Computed values

lithium chlorosulfate (LiSO3Cl) [C2/m]
functional: r²SCAN+rVV10
density-of-states mass md* for holes: 6.2 m_0
VB effective density of states at 300 K: 3.8e+20 cm^-3
energy offset between the first and second valence bands: 0.01 eV

PbCdCl4 [C2/m]
functional: r²SCAN+rVV10
density-of-states mass md* for holes: 3.0 m_0
VB effective density of states at 300 K: 1.3e+20 cm^-3
energy offset between the first and second valence bands: 0.50 eV

CaCe2I6 [C2/m]
functional: r²SCAN+rVV10
density-of-states mass md* for holes: 5.0 m_0
VB effective density of states at 300 K: 2.8e+20 cm^-3
separation of the two highest valence bands in the VBM spin channel: 0.00 eV

C4H3AgN2O [P21/c]
functional: r²SCAN+rVV10
density-of-states mass md* for holes: 2.2 m_0
VB effective density of states at 300 K: 7.9e+19 cm^-3
energy offset between the first and second valence bands: 0.28 eV

CaCo2Cl6 [C2/m]
functional: r²SCAN+U+rVV10
density-of-states mass md* for holes: 5.8 m_0
VB effective density of states at 300 K: 3.5e+20 cm^-3
separation of the two highest valence bands in the VBM spin channel: 0.00 eV

UIBr3 [C2/m]
functional: r²SCAN+rVV10
density-of-states mass md* for holes: 11 m_0
VB effective density of states at 300 K: 9.3e+20 cm^-3
separation of the two highest valence bands in the VBM spin channel: 0.01 eV

NpZrS4 [C2/m]
functional: r²SCAN+rVV10
density-of-states mass md* for holes: 8.8 m_0
VB effective density of states at 300 K: 6.6e+20 cm^-3
separation of the two highest valence bands in the VBM spin channel: 0.00 eV

TlH4Cl [C2/m]
functional: r²SCAN+rVV10
density-of-states mass md* for holes: 2.3 m_0
VB effective density of states at 300 K: 8.9e+19 cm^-3
energy offset between the first and second valence bands: 1.35 eV

GaPSe4 [P21/c]
functional: r²SCAN+rVV10
density-of-states mass md* for holes: 1.1 m_0
VB effective density of states at 300 K: 3e+19 cm^-3
energy offset between the first and second valence bands: 0.27 eV

Cu3CdCl8 [C2/m]
functional: r²SCAN+rVV10
density-of-states mass md* for holes: 5.8 m_0
VB effective density of states at 300 K: 3.5e+20 cm^-3
separation of the two highest valence bands in the VBM spin channel: 0.10 eV

diindium trisulfide (In2S3) [Cmc21]
functional: r²SCAN+rVV10
density-of-states mass md* for holes: 4.5 m_0
VB effective density of states at 300 K: 2.4e+20 cm^-3
energy offset between the first and second valence bands: 0.00 eV

NaI·H2O [Pmma]
functional: r²SCAN+rVV10
density-of-states mass md* for holes: 2.4 m_0
VB effective density of states at 300 K: 9.3e+19 cm^-3
energy offset between the first and second valence bands: 0.00 eV

C13H8CuN7S [P21/m]
functional: r²SCAN+rVV10
density-of-states mass md* for holes: 4.5 m_0
VB effective density of states at 300 K: 2.4e+20 cm^-3
energy offset between the first and second valence bands: 0.00 eV

Ni2MnBr6 [C2/m]
functional: r²SCAN+U+rVV10
density-of-states mass md* for holes: 4.1 m_0
VB effective density of states at 300 K: 2.1e+20 cm^-3
separation of the two highest valence bands in the VBM spin channel: 0.11 eV

Na(H2SeO3)(HSeO3) [Pc]
functional: r2SCAN
density-of-states mass md* for holes: 7.9 m_0
VB effective density of states at 300 K: 5.5e+20 cm^-3
energy offset between the first and second valence bands: 0.00 eV

SnGeS2 [Pmn21]
functional: r²SCAN+rVV10
density-of-states mass md* for holes: 0.93 m_0
VB effective density of states at 300 K: 2.2e+19 cm^-3
energy offset between the first and second valence bands: 0.11 eV